| Crystal | Space group | Case | Method | Remark | Result |
|---|---|---|---|---|---|
| tetragonal TaRhCu2 intermetallic | I-4m2 | - | MS1 | - | mean density of states in a window of roughly ±0.2 eV centred on E_F 0.526 states/eV per atom; average electron speed at the Fermi level 2.190 10⁵ m/s |
| tetragonal lutetium zirconium indium oxide (Lu2ZrInO) | P4/mmm | lattice parameters set to Y2ZrInO values | DFT-HSE06 | - | mean density of states in a window of roughly ±0.2 eV centred on E_F 0.636 states/eV per atom |
| orthorhombic ZnSbSe | Pmn2_1 | - | r²SCAN+rVV10 | - | mean density of states in a window of roughly ±0.2 eV centred on E_F 0.303 states/eV per atom |
| tetragonal molybdenum monophosphide | I4_1md | - | WC | - | mean density of states in a window of roughly ±0.2 eV centred on E_F 0.611 states/eV per atom; average electron speed at the Fermi level 3.949 10⁵ m/s |
| trigonal MgCu2ZnGa2 intermetallic | P-3m1 | lattice parameters set to MgIr2ZnGa2 values | DFT-HSE06 | - | mean density of states in a window of roughly ±0.2 eV centred on E_F 0.242 states/eV per atom |
| SrAgZn2Sn | Imm2 | - | DFT-r2SCAN | - | mean density of states in a window of roughly ±0.2 eV centred on E_F 0.429 states/eV per atom; direction-averaged Drude plasma frequency 5.637 eV; direction-averaged ρλ 12.90 10⁻¹⁶ Ω m² |
| rhombohedral BaZn2Ni intermetallic | R3m | - | DFT-r2SCAN | - | mean density of states in a window of roughly ±0.2 eV centred on E_F 0.630 states/eV per atom; average electron speed at the Fermi level 4.677 10⁵ m/s; direction-averaged Drude plasma frequency 4.665 eV; ħω_p,ab 5.262 eV; Drude plasma frequency for light polarized along c 3.150 eV; direction-averaged ρλ 13.55 10⁻¹⁶ Ω m² |
| orthorhombic W2CSi | Pmm2 | - | DFT (LDA) | - | mean density of states in a window of roughly ±0.2 eV centred on E_F 0.493 states/eV per atom; average electron speed at the Fermi level 3.480 10⁵ m/s |
| ScRuGa | Cmcm | - | DFT (LDA) | - | mean density of states in a window of roughly ±0.2 eV centred on E_F 0.368 states/eV per atom |
| tetragonal iridium indium germanide (Ir2InGe) | P4/mmm | - | MS-PBEl | - | mean density of states in a window of roughly ±0.2 eV centred on E_F 0.259 states/eV per atom; average electron speed at the Fermi level 7.832 10⁵ m/s |
| hexagonal HfAuAl intermetallic | P-6m2 | - | DFT-PBEsol | - | mean density of states in a window of roughly ±0.2 eV centred on E_F 0.514 states/eV per atom; average electron speed at the Fermi level 4.853 10⁵ m/s; relative total energy (F-43m phase taken as zero) -44.45 meV atom⁻¹ |
| 1T-SiTe2 | P-3m1 | -1.2% biaxial strain in the (0001) plane | DFT-HSE06 | doubtful | mean density of states in a window of roughly ±0.2 eV centred on E_F 0.305 states/eV per atom; average electron speed at the Fermi level 6.173 10⁵ m/s |